DFT results

rubidium thallium chloride (Rb5TlCl6) in C2/m was studied in r2SCAN+rVV10, where its electron mass (at 6° from a) equals 0.93 m_e, its electron mass (along b) equals 0.96 m_e and its electron mass (at 6° from the normal to the ab plane) equals 2.1 m_e.
Pa2NpO7 in R-3m was studied in DFT-r2SCAN, where its electron mass (in the ab plane) equals 3.8 m_e.
Within r2SCAN+U, actinium cadmium manganese oxide (Ac2CdMnO6) in C2/m is found to have an electron mass (at 5° from a) of 0.94 m_e, an electron mass (at 5° from the normal to the ab plane) of 1.1 m_e and an electron mass (along b) of 1.1 m_e.
Within r2SCAN+rVV10, Ga2(SO4)(TeO3)(OH)2 in P21/m is found to have an electron mass (along b) of 1.6 m_e, an electron mass (at 3° from the normal to the bc plane) of 5.6 m_e and an electron mass (at 3° from c) of 14 m_e.
Within DFT-r2SCAN, Na2Ba2B10O17(OH)2 in C2 is found to have an electron mass (along b) of 0.56 m_e, an electron mass (at 9° from [101]) of 0.68 m_e and an electron mass (at 3° from [10−1]) of 0.78 m_e.
Within r2SCAN+rVV10, thallium lead bromide (Tl2Pb3Br8) in C2/m is found to have an electron mass (along b) of 0.37 m_e, an electron mass (at 13° from [101]) of 0.72 m_e and an electron mass (at 22° from c) of 0.95 m_e.
bismuth iron sulfide (Bi4FeS7) in C2/m was studied in DFT-r2SCAN, where its electron mass (along b) equals 0.14 m_e, its electron mass (at 3° from a) equals 0.25 m_e and its electron mass (at 3° from the normal to the ab plane) equals 2.2 m_e.
Within r2SCAN+rVV10, C18H17NO3S in P-1 is found to have an electron mass (along a) of 1.3 m_e and an electron mass (at 9° from [111]) of 29 m_e.
LiCuPaTe3 in Cmcm was studied in r2SCAN+rVV10, where its electron mass (along a) equals 3.2 m_e and its electron mass (along c) equals 9.4 m_e.
Within DFT-r2SCAN, gadolinium yttrium vanadium oxide (Gd3YV4O16) in C222 is found to have an electron mass (along a) of 1.0 m_e, an electron mass (along b) of 1.4 m_e and an electron mass (along c) of 1.4 m_e.
Within r2SCAN+rVV10, TlRbCl2F2 in Cmcm is found to have an electron mass (along b) of 0.45 m_e, an electron mass (along a) of 0.68 m_e and an electron mass (along c) of 0.91 m_e.
TaCsCl2F4 in P4_2/mcm was studied in DFT-r2SCAN, where its electron mass (in the ab plane) equals 14 m_e and its electron mass (along c) equals 24 m_e.
sodium copper neptunium telluride (Na2Cu2NpTe4) in P-1 was studied in r2SCAN+rVV10, where its electron mass (at 4° from b) equals 2.2 m_e, its electron mass (at 23° from the normal to the ab plane) equals 6.3 m_e and its electron mass (at 25° from a) equals 17 m_e.
Within DFT-r2SCAN, N2H10In2B2P4O18 in P-1 is found to have an electron mass (at 22° from [1−11]) of 0.52 m_e, an electron mass (at 24° from [10−1]) of 0.63 m_e and an electron mass (at 18° from [011]) of 0.76 m_e.
C10H17N3O6 in P-1 was studied in r2SCAN+rVV10, where its electron mass (at 4° from c) equals 5.1 m_e, its electron mass (at 20° from a) equals 16 m_e and its electron mass (at 15° from the normal to the ac plane) equals 31 m_e.
Within r2SCAN+rVV10, CsGeAt3 in R3m is found to have an electron mass (in the ab plane) of 0.32 m_e and an electron mass (along c) of 0.14 m_e.
C4H6N4O3S2 in P-1 was studied in r2SCAN+rVV10, where its electron mass (at 14° from [1−10]) equals 2.2 m_e, its electron mass (at 16° from [110]) equals 2.8 m_e and its electron mass (at 5° from the normal to the ab plane) equals 13 m_e.
lithium lanthanum palladium oxide (LiLa4PdO8) in Cmmm was studied in DFT-r2SCAN, where its electron mass (along a) equals 2.5 m_e and its electron mass (along c) equals 2.5 m_e.
C9H8ClCoN3O3 in Cc was studied in r2SCAN+rVV10, where its electron mass (along b) equals 4.6 m_e and its electron mass (at 2° from a) equals 16 m_e.
Within r2SCAN+rVV10, CdMgTeSe in R3m is found to have an electron mass (in the ab plane) of 0.17 m_e and an electron mass (along c) of 0.17 m_e.
Within r2SCAN+rVV10, SO3 in P2_1/c is found to have an electron mass (along b) of 0.73 m_e, an electron mass (normal to the bc plane) of 0.76 m_e and an electron mass (along c) of 0.99 m_e.
RbGeAs in R3m was studied in r2SCAN+rVV10, where its electron mass (in the ab plane) equals 0.13 m_e and its electron mass (along c) equals 0.14 m_e.
K2SrCd2S4 in C2/m was studied in r2SCAN+rVV10, where its electron mass (along b) equals 0.27 m_e, its electron mass (at 5° from a) equals 0.31 m_e and its electron mass (at 5° from the normal to the ab plane) equals 0.38 m_e.
Within DFT-r2SCAN, CaUO4 in R-3m is found to have an electron mass (in the ab plane) of 2.7 m_e.
C14H16N2O2S4 in P2_1/c was studied in r2SCAN+rVV10, where its electron mass (along a) equals 2.4 m_e and its electron mass (along b) equals 16 m_e.
NH4CH2NS2 in Pca21 was studied in r2SCAN+rVV10, where its electron mass (along b) equals 1.2 m_e, its electron mass (along c) equals 1.9 m_e and its electron mass (along a) equals 3.9 m_e.
Ca2GeS4 in Pnma was studied in r2SCAN+rVV10, where its electron mass (along b) equals 0.69 m_e, its electron mass (along c) equals 0.94 m_e and its electron mass (along a) equals 5.4 m_e.
Within DFT-r2SCAN, calcium lanthanum copper sulfide (CaLaCuS3) in Pnma is found to have an electron mass (along b) of 0.60 m_e, an electron mass (along a) of 1.5 m_e and an electron mass (along c) of 2.5 m_e.
thallium barium tungsten fluoride (Tl2BaWF8) in P-1 was studied in r2SCAN+U, where its electron mass (at 29° from the normal to the bc plane) equals 11 m_e and its electron mass (at 13° from [1−11]) equals 20 m_e.
mercury neptunium bromide (HgNp2Br8) in C2/m was studied in r2SCAN+rVV10, where its electron mass (along b) equals 3.8 m_e and its electron mass (at 11° from the normal to the ab plane) equals 17 m_e.
Within DFT-r2SCAN, Nd3WO6(BO3) in P63 is found to have an electron mass (in the ab plane) of 4.9 m_e and an electron mass (along c) of 2.0 m_e.
Within r2SCAN+rVV10, rubidium potassium magnesium chloride (RbKMgCl4) in I4mm is found to have an electron mass (in the ab plane) of 0.41 m_e and an electron mass (along c) of 0.45 m_e.